polar orthorhombic Hf0.5Zr0.5O2 with Ti substituting for 6.25% of the cations, (111) film at -1% biaxial strain, one quasi-random Hf15Zr15Ti2O64 cell / r2SCAN+rVV10 / average Bader charge of Ti: 2.36 e / average Bader charge of Hf: 2.73 e / average Bader charge of Zr: 2.69 e / average Bader charge of O: -1.34 e
ZrO2 + 6.25 at.% Ti (cation basis), orthorhombic Pbca, antipolar, clamped to the polar phase's (111) plane at -3% biaxial strain, in its own lowest orientation, one quasi-random Zr30Ti2O64 cell / r2SCAN+rVV10 / average Bader charge of Ti: 2.35 e / average Bader charge of Zr: 2.68 e / average Bader charge of O: -1.33 e
titanium-doped tetragonal-phase ZrO2 (P42/nmc), doping level 12.5% of cation sites, clamped to the polar phase's (001) plane at -2% biaxial strain, in its own lowest orientation, one quasi-random Zr28Ti4O64 cell / r2SCAN+rVV10 / average Bader charge of Ti: 2.34 e / average Bader charge of Zr: 2.69 e / average Bader charge of O: -1.33 e
polar orthorhombic (Pca21) HfO2 with Ti on 6.25% of the cation sites, clamped to the polar phase's (111) plane at -1% biaxial strain, in its own lowest orientation, one quasi-random Hf30Ti2O64 cell / r2SCAN+rVV10 / average Bader charge of Ti: 2.36 e / average Bader charge of Hf: 2.73 e / average Bader charge of O: -1.35 e